First-principles data

1. trigonal CaZn₂F₆ in P-31m, trigonal: r2SCAN meta-GGA rigidity modulus 32 GPa, E-modulus 84 GPa
2. D022 TaPd₃: DFT-LDA rigidity modulus 106 GPa, E-modulus 280 GPa
3. orthorhombic Ca₃Ga₃Al in Imm2, orthorhombic: r2SCAN meta-GGA rigidity modulus 26 GPa, E-modulus 63 GPa
4. tetragonal ZrPd₆Au in P4/mmm, tetragonal: r2SCAN meta-GGA rigidity modulus 58 GPa, E-modulus 157 GPa
5. orthorhombic Sr₄Sn₃O₁₀ in Pbca, orthorhombic: r2SCAN meta-GGA rigidity modulus 71 GPa, E-modulus 182 GPa
6. tetragonal CaNdBi in I4/mmm, tetragonal: r2SCAN+rVV10 rigidity modulus 26 GPa, E-modulus 65 GPa
7. orthorhombic Nb₃GaN in Cmcm, orthorhombic: r2SCAN meta-GGA rigidity modulus 101 GPa, E-modulus 263 GPa
8. GaF3 in C2/m: r2SCAN meta-GGA rigidity modulus 14.7 GPa, E-modulus 38.2 GPa
9. CrO2F2 in P21/c: r2SCAN+rVV10 rigidity modulus 16 GPa, E-modulus 38 GPa
10. orthorhombic Ni₇Ge₄ in Cmcm, orthorhombic: r2SCAN meta-GGA rigidity modulus 53 GPa, E-modulus 146 GPa
11. trigonal Fe₃Al₂Ge in P-3m1, trigonal: r2SCAN meta-GGA rigidity modulus 58 GPa, E-modulus 149 GPa
12. CdAsP in I212121: r2SCAN meta-GGA rigidity modulus 25 GPa, E-modulus 64 GPa